crystal, symmetry, case, measured, functional, remark, result
ScInGa2N4, "P3m1, trigonal", -, -, r2SCAN, -, softest optical mode frequency at q = 0 (negative if unstable) 79.42 1/cm; lattice thermal conductivity (κ_xx + κ_yy + κ_zz)/3 at 300 K 48.97 W/(m K); κ_lat ⊥ c at 300 K 60.30 W/(m K); lattice thermal conductivity κ_L along c at 300 K 26.30 W/(m K); directionally averaged lattice thermal conductivity at 300 K without isotope scattering 50.76 W/(m K)
CaCdF4, "I41/amd, tetragonal", fixed CaZnF4 cell, -, r2SCAN, without LO-TO splitting, highest Γ-point phonon frequency 423 1/cm
Zr2Zn3Ga, "Pmm2, orthorhombic", -, -, MACE-MPA-0 (machine-learned potential), -, bulk modulus 97 GPa
Sn3SiO8, P-4m2, at 2.5 GPa, -, HSE12s, -, computed energy gap 3.60 eV
Hf3Ru2Fe, P4/mmm, -, -, PBEsol, -, softest optical mode frequency at q = 0 (negative if unstable) 69.32 1/cm
PdSn, "Pnma, orthorhombic", -, -, r2SCAN, without LO-TO splitting, highest Γ-point phonon frequency 185 1/cm
Pt2Zn2Si, "P-3m1, trigonal", -, -, r2SCAN, -, density of states within about 0.2 eV of the Fermi energy 0.291 states/eV per atom; orientationally averaged unscreened plasma frequency 6.423 eV; free-carrier plasma energy in the ab plane 6.916 eV; free-carrier plasma energy in the c direction 5.302 eV; (ρλ)_avg over directions 11.35 10⁻¹⁶ Ω m²; product of resistivity and electron mean free path in the ab plane 10.15 10⁻¹⁶ Ω m²
BiGaO3, Pcca, -1.2% uniaxial strain along [001], -, r2SCAN, -, softest optical mode frequency at q = 0 (negative if unstable) 26.37 1/cm; one-third of the trace of the high-frequency dielectric tensor 4.795; orientationally averaged refractive index in the long-wavelength limit 2.190
Ag2ZnSiS4, "I-4, tetragonal", uniaxially strained by +1.6% along [110], -, PBEsol, -, mean atomic volume 20.2 Å³/atom
BaSrAg2Sb2, P-3m1, -, -, PBEsol, -, bulk modulus 47 GPa
Cu2Al2SeSTe2, C2, -, -, PBEsol, -, formation energy from the elements -0.46 eV per atom
Mn2AuGe, "P4/mmm, tetragonal", -, -, PET-OMat-S (machine-learned potential), -, softest optical mode frequency at q = 0 (negative if unstable) 89.16 1/cm
CdBiS2I, "C2/m, monoclinic", fixed MgBiS2I cell, -, PET-OMat-S (machine-learned potential), -, softest optical mode frequency at q = 0 (negative if unstable) 27.31 1/cm
InGa3Al4Sb8, "R3m, rhombohedral", -, -, BLYP, doubtful: the gap is so narrow that the bands may be crossed or inverted, computed energy gap 0.12 eV
Li2O, "P42/mnm, tetragonal", initial structure: P42/mnm, Li2O (Fm-3m): density 2.02 g/cm³, PBEsol, -, density 1.760 g/cc; average nearest-neighbor distance 1.890 Å; unit-cell edge length a 4.288 Å; length of lattice vector c 3.065 Å; shortest interatomic distance involving Li 1.890 Å
GaCl, "C2/m, monoclinic", -, -, rVV10, doubtful: it relaxed to a cell whose proportions differ from the given one's by over 8%; without LO-TO splitting, highest Γ-point phonon frequency 291 1/cm